{"compound": "KGa", "space_group": "Pnma", "system": "r2SCAN structure, axes b < c < a", "method": "PBEsol", "ballistic conductance per unit area across the (001) plane [×10¹⁵ S/m²]": 0.0579, "ballistic conductance per unit area across the (100) plane [×10¹⁵ S/m²]": 0.0516, "ballistic conductance per unit area across the (010) plane [×10¹⁵ S/m²]": 0.273, "ballistic conductance per unit area across the (110) plane [×10¹⁵ S/m²]": 0.251, "ballistic conductance per unit area across the (101) plane [×10¹⁵ S/m²]": 0.0586, "ballistic conductance per unit area across the (011) plane [×10¹⁵ S/m²]": 0.226}
{"compound": "interstitial O near the interface of amorphous SiO2 on amorphous InGaZnO4", "system": "6.2 Å into the amorphous InGaZnO4 from interface 2, bonded to 1 In + 1 O + 1 Zn at charge +2, bonded to 2 Ga + 1 In + 1 Zn at charge -2", "method": "TASK", "remark": "one site in one model; a metastable level in HSE06; the glass itself may hold the carrier; not converged with the cell's size; an unsure charge correction; the same calculation in HSE06 missed its lab check", "E_t − E_v (+2/+1), a-InGaZnO4 [eV]": 0.26}
{"compound": "In-Zn-O in the amorphous phase (In:Zn at. ratio 5:1)", "system": "In atom (neighbours O at 2.05, 2.07, 2.16, 2.17 and 2.22 Å; nearest metal Zn at 2.91 Å; 4.12 Å from the defect) at interstitial H (charge 0; as H on metal; nearest metals Zn at 1.7 Å, In at 2.1 Å, In at 3.0 Å, In at 3.1 Å and In at 3.2 Å)", "method": "r2SCAN", "remark": "a learned potential made the glass; the structure isn't a minimum in HSE06; this form is never the stable one in HSE06", "s-projected atomic spin population (PAW sphere) [electrons]": -0.001, "p spin population ρ_p inside the atom's PAW sphere [electrons]": 0.000, "d spin density integrated over the atom's PAW sphere [electrons]": 0.000}
{"compound": "Hf0.5Zr0.5O2 (Pca2₁) doped with Ce at 12.5% of the cation sublattice", "system": "biaxially strained (-2%) (001) film, one Hf14Zr14Ce4O64 special quasi-random supercell, monodomain state, direction 1 the long axis and direction 3 the polar axis, with P measured from fluorite", "method": "r2SCAN", "remark": "not checked against measurements", "elastic stiffness C44 [GPa]": 88, "elastic stiffness C55 [GPa]": 88, "elastic stiffness C66 [GPa]": 131}
{"compound": "α-cristobalite SiO2(101) surface with 4.9 single silanol groups per nm²", "system": "surface O atom (bonded to H, and to C of the adsorbate; accepting an H bond from O, donating an H bond to O; 1.0 Å above the adsorbate-free surface's top heavy atom) beside reacted C2H2 (turned into C2H3O (with OH from the slab, on Si)), adsorption density 0.61 nm⁻²", "method": "r²SCAN ΔSCF on r²SCAN+rVV10 geometries", "remark": "its lab check passed, but had no case like this; other products may be lower", "O 1s BE (vs. E_vac of the adsorbate-free surface, one-point calibration to experiment) [eV]": 538.98, "binding energy offset of the oxygen 1s photoemission peak from the substrate's own peak [eV]": 1.01, "initial-state contribution to the substrate-referenced oxygen 1s binding-energy shift [eV]": 0.84, "final-state contribution to the O 1s core-level shift relative to the substrate peak [eV]": 0.17}
{"compound": "InGaZnO4 (amorphous, low density, 5.24 g/cm³)", "system": "In atom (with a share of the trapped electrons; neighbours O at 2.20 and 2.57 Å; nearest metal In at 3.46 Å; 2.91 Å from the defect) at interstitial H (charge -1; as a hydroxyl; nearest metals Zn at 2.4 Å, Zn at 2.4 Å, Ga at 2.6 Å, In at 2.9 Å and In at 3.5 Å)", "method": "LAK ΔSCF on r²SCAN geometries", "remark": "not checked against measurements; a learned potential made the glass; it may ionize in a larger cell; metals trap two of the electrons, and in HSE06 such forms are almost never as stable as charge +1; without the cell's charged background, about 0.2 eV higher per unit of positive charge", "ΔBE(In 3d) relative to the In mean in the defect-free film [eV]": -0.55}
{"compound": "amorphous In-Ga oxide (In:Ga = 1:5)", "system": "O atom (neighbours Ga at 1.89 Å (which has 3 O), Ga at 1.93 Å (5 O), Ga at 1.94 Å (4 O); 2.62 Å from the defect) at an O vacancy holding one H (charge 0; as H on metal; the missing O was bonded to 3 Ga; nearest metals Ga at 1.8 Å, Ga at 1.9 Å, Ga at 2.2 Å, Ga at 3.3 Å and In at 3.9 Å)", "method": "r2SCAN", "remark": "a learned potential made the glass; the structure isn't a minimum in HSE06; this form is never the stable one in HSE06", "s-projected atomic spin population (PAW sphere) [electrons]": 0.010, "p spin population ρ_p inside the atom's PAW sphere [electrons]": 0.046}
{"compound": "amorphous MgAl2O4 network", "system": "reaction Al-O + H2O → Al-OH + H-O of one molecule with one Al-O bond, for one 1.91 Å bond taken as typical, with O (coordinated to 3 Al and 1 Mg, at 91°, 95° and 166° to the bond) displaced from the attacked Al (6-fold coordinated by O)", "method": "r²SCAN on r²SCAN+rVV10 geometries", "remark": "barely checked against measurements; a learned potential made the glass; other bonds change too; probably about 0.2 eV too low, to judge by coupled cluster on molecules; the search is unsure in glasses with a metal; includes the molecule's move from another atom, where it may react more easily", "activation energy relative to the molecule's lowest-energy state next to the bond [eV]": 2.69}
{"compound": "(110)-oriented silicon with hydrogen surface termination outside the reaction site", "system": "band of the Si-H stretch of SiH bonded to three Si (one mode per cell) at the reacting site after the step SiH2CH3* → SiH* + CH4(g) (at two bonded surface atoms (Si-SiH2CH3 and Si-H)), lateral cell size 1.3 nm²", "method": "PBEsol", "remark": "the product may have lower forms", "harmonic wavenumber [1/cm]": 2091}
{"compound": "surface reaction CCHCHCC_ads → CCHCHC_ads + C_ads over Ru(10-11)", "method": "rev-vdW-DF2", "length of the breaking C-C bond at the TS [Å]": 1.83, "magnitude of the imaginary frequency at the transition state in the rigid-slab approximation [1/cm]": 357, "net adsorbate charge at the transition state from Bader analysis [e]": -1.46, "ZPE(TS) − ZPE(reactant state) [eV]": -0.07}
{"compound": "H2O* → OH* + H* on Ir(211)", "method": "rev-vdW-DF2", "remark": "this method missed its lab check", "activation energy (E_a) relative to the adsorbed reactant state [eV]": 0.62, "E_a,app (from the gas-phase reactant) [eV]": -0.11}
{"compound": "reaction chain-C6* → CCCCC* + C* on Co/Si-terminated CoSi(100)", "system": "chain-C6: a chain of bare carbon atoms", "method": "RPBE//rev-vdW-DF2", "remark": "the barrier may be far too high, as the path may not begin at the reactant's lowest pose", "activation energy (E_a) relative to the adsorbed reactant state [eV]": 2.04}
{"compound": "wurtzite AlN with Zn on 8.33% of the cation sites and Ti on 8.33% of the cation sites", "system": "(0001) film at +1% biaxial strain, one quasi-random Al40Zn4Ti4N48 cell", "method": "r2SCAN", "remark": "the same calculation in r2SCAN+rVV10 missed its lab check", "optical dielectric constant normal to the c-axis": 4.71, "extraordinary component of the high-frequency dielectric tensor, E ∥ c": 5.09}
{"compound": "an SnS-type monolayer of GeS", "system": "at +2% strain along the zigzag axis with the other axis held, uniform polarization reversal at fixed lattice, at the transition state", "method": "r²SCAN+rVV10", "remark": "not checked against measurements", "smallest Ge-S separation for Ge atoms having 5 neighbors [Å]": 2.33, "largest Ge–S interatomic distance for Ge with 5 neighbours [Å]": 3.41}
{"compound": "amorphous In-Ga-Zn oxide (In:Ga:Zn = 2:1:2)", "system": "Ga atom (bonded to 5 O at 1.91 to 1.99 Å), defect-free, quenched sample 1", "method": "r²SCAN with semicore states", "remark": "such values missed their lab check; a learned potential made the glass", "⁷¹Ga quadrupolar coupling constant C_Q [MHz]": 11.3}
{"compound": "isolated neutral Mo–Ba atom pair", "system": "lowest-energy state found, with respect to the isolated atoms", "method": "scalar-relativistic LDA", "remark": "not checked against measurements", "two-body interaction energy at 2.4 Å separation [eV]": -1.315, "two-body interaction energy at 2.6 Å separation [eV]": -1.375}
{"compound": "the reaction CH3OH* → CH3* + OH* on Ni-terminated δ-Ni2Si(100) (axes b < a < c)", "method": "harmonic transition-state theory on rev-vdW-DF2", "remark": "this method missed its lab check on barriers", "log₁₀ of the forward rate constant k_f (s⁻¹) at 200 °C": -0.9, "log₁₀ of the forward rate constant k_f (s⁻¹) at 300 °C": 1.4, "log₁₀ of the forward rate constant k_f (s⁻¹) at 400 °C": 3.0, "log10(k_rev/s⁻¹) at 300 °C, per site at unit coverages": -4.6, "log10 of the reactive sticking coefficient at 300 °C": -7.8}
{"compound": "gas-phase ion-pair formation e⁻ + MnMe(CO)4 → Mn(CO)4⁺ + CH3⁻ + e⁻", "method": "PBE0-D3(BJ)//ωB97X-D3(BJ)", "remark": "not checked against measurements; a ground state's spin is unsure", "thermochemical onset at 0 K [eV]": 9.19}
{"compound": "one Ne atom on free-standing monolayer 1T-HfS2 with one S vacancy in the upper face", "system": "in its physisorption well on the upper side", "method": "r²SCAN+rVV10", "height above the sheet's mid-plane [Å]": 2.12, "in-plane distance from the defect centre [Å]": 0.00, "Bader net charge Q_Ne [e]": -0.03, "shortest distance between the guest Ne and the Hf atoms of the sheet [Å]": 3.34, "maximum displacement d_max of any atom in the sheet [Å]": 0.01, "total spin magnetic moment [μB]": 0.00}
{"compound": "NbAu2", "space_group": "P6/mmm", "system": "at the r2SCAN equilibrium geometry", "method": "HSE06", "remark": "the lattice has imaginary phonons at 295 K in one or more functionals", "ballistic conductance per unit area across the (0001) plane [×10¹⁵ S/m²]": 0.600, "ballistic conductance per unit area across the (10-10) plane [×10¹⁵ S/m²]": 0.225, "ballistic conductance per unit area across the (11-20) plane [×10¹⁵ S/m²]": 0.230, "ballistic conductance per unit area across the (10-11) plane [×10¹⁵ S/m²]": 0.533}
{"compound": "an isolated pair of neutral Mg and Ti atoms", "system": "lowest electronic state found, head-on collision, by centre-of-mass energy", "method": "scalar-relativistic CCSD(T)", "remark": "not checked against measurements", "closest-approach distance at 1000 eV [Å]": 0.4195, "closest-approach distance at 3000 eV [Å]": 0.2638}
{"compound": "In2O3 (cubic, Ia-3) with a substitutional Ti content of 9.5×10²⁰/cm³ (3.12% of In lattice sites)", "system": "periodic supercell, dopant charge state q = 0, site next to 6 O, undoped r2SCAN cell parameters, site point group 2, SOC not included", "method": "TASK on r²SCAN geometries", "remark": "the same calculation in HSE06 missed its lab check; another form is close in energy, and other methods may prefer it", "theoretical band gap change of the undoped host at the same electron concentration in a jellium background [eV]": -0.053, "blue shift of the absorption edge of the undoped host at the same electron concentration in jellium [eV]": 1.084, "m*_e,opt of the undoped host at matched carrier density with jellium compensation [m₀]": 0.395, "unscreened plasma frequency of the undoped host with the same number of electrons in a jellium background [eV]": 1.83}
{"compound": "IrAl", "space_group": "Pm-3m", "system": "freestanding NW (wire axis ∥ [110], D = 1.21 nm), 36-atom Al18Ir18 repeat unit", "method": "r2SCAN", "remark": "not checked against measurements; magnetic here, unlike the bulk, perhaps spuriously", "energy per atom relative to the bulk crystal at 0 K [eV per atom]": 0.777, "effective surface energy γ_eff at 0 K (excess energy per nominal area) [J/m^2]": 2.80}
{"compound": "gas-phase dissociative electron attachment e⁻ + SiMe2(SH) → SiMe2⁻ + SH", "method": "ωB97M-V//ωB97X-D3(BJ)", "remark": "not checked against measurements", "thermochemical onset at 0 K [eV]": 2.42}
{"compound": "B20 RhSn", "system": "at the r2SCAN equilibrium geometry", "method": "LAK + Boltzmann transport with a constant mean free path", "remark": "the same calculation in r2SCAN missed its lab check; the mean Hall coefficient's sign depends on the scattering that is assumed", "low-field Hall coefficient R_0 at T = 295 K [×10⁻¹⁰ m³/C]": 22.9}
{"compound": "Ru in place of one Si atom 0.5 Å below the Si-terminated tetragonal MoSi2(112) surface", "method": "rev-vdW-DF2", "remark": "this method missed its lab check on pure metals; metastable, as a structure with a displaced host atom lies lower", "substitution energy of Ru for Si relative to bulk Ru and bulk Si [eV]": 0.95, "solute segregation energy (zero at the corresponding site 4.4 Å deep, negative where this site is more stable) [eV]": -1.58}
{"compound": "isolated neutral C–Te atom pair", "system": "lowest-lying state found, taken as positive with the positive pole at Te", "method": "scalar-relativistic r²SCAN", "dipole moment at R = 1.6 Å [D]": 3.38, "dipole moment at R = 1.8 Å [D]": 2.83}
{"compound": "amorphous In-Ga-Zn oxide (In:Ga:Zn = 5:1:6)", "system": "In atom (with a share of the trapped electrons; neighbours O at 2.09, 2.25 and 2.32 Å; H at 2.21 Å; nearest metal In at 2.88 Å; 1.92 Å from the defect) at an O vacancy holding one H (charge -1; as H on metal; the missing O was bonded to 3 In; nearest metals In at 1.9 Å, In at 2.2 Å, In at 2.4 Å, In at 2.5 Å and Ga at 3.6 Å)", "method": "LAK on r²SCAN geometries", "remark": "such values missed their lab check, which had only other elements; a learned potential made the glass; it may ionize in a larger cell; metals trap two of the electrons, and in HSE06 such forms are almost never as stable as charge +1; includes a lasting rearrangement of the glass", "¹¹⁵In C_Q [MHz]": -382, "electric field gradient asymmetry parameter": 0.50}
{"compound": "CoSi2", "space_group": "Fm-3m", "system": "fluorite structure, equibiaxial tensile strain in the (111) plane, relaxed along the plane normal", "method": "r2SCAN", "remark": "past the first instability in r2SCAN", "separation r(Si–Si) of the neighboring atoms pulled apart most when biaxially strained by 18% [Å]": 3.088, "separation r(Si–Si) of the neighboring atoms pulled apart most when biaxially strained by 20% [Å]": 3.131, "separation r(Si–Si) of the neighboring atoms pulled apart most when biaxially strained by 22% [Å]": 3.179, "separation r(Si–Si) of the neighboring atoms pulled apart most when biaxially strained by 24% [Å]": 3.224}
{"compound": "silicon vacancy close to the Si(001)/Si3N4 interface", "system": "1.1 Å into the Si from interface 2, at a site bonded to 2 N + 2 Si, Fermi level at the VBM of Si, against Si", "method": "HSE06", "remark": "one site in one model; includes a wider rearrangement of the stack; not checked against measurements", "formation energy of the +2 charge state [eV]": 1.44, "formation energy of the 0 charge state [eV]": 2.88, "formation energy of the -1 charge state [eV]": 3.40, "formation energy of the -2 charge state [eV]": 4.27}
{"compound": "InSe/InSe bilayer at 0° twist with its top layer translated halfway from AbbA BccB to AbbA CaaC registry", "system": "+4% equibiaxial strain, bottom-up stacking notation, uppercase anions", "method": "LDA", "remark": "not checked against measurements", "total energy relative to the AbbA BccB-stacked bilayer [meV per unit cell]": 30.15, "d_int (distance between the layers' facing atomic planes) [Å]": 2.940}
{"compound": "Si-O hydrolysis aided by H2PO4⁻ (aqueous, SiO2 modeled as the cluster Si(OH)3-OSiH3)", "system": "plus 3 explicit H2O, etchant conc. 1 M, proceeding associatively on a path other than the lowest found", "method": "PBE0-D3(BJ)/SMD//B3LYP-D4", "remark": "this method missed its lab check", "effective activation Gibbs energy at 25 °C (maximum rise above the lowest preceding minimum, reactants included) [kJ/mol]": 68.1}